First-principles data

Formula; Space group; Theory; Result
SrAl2S4; I422; r²SCAN; "density ρ 2.71 g/cc; formation energy with respect to competing phases 27 meV/atom; atomization energy per atom 4.65 eV/atom"
Rb2Li3InO4; Ibam; r²SCAN; "density ρ 4.15 g/cc; atomization energy per atom 3.74 eV/atom"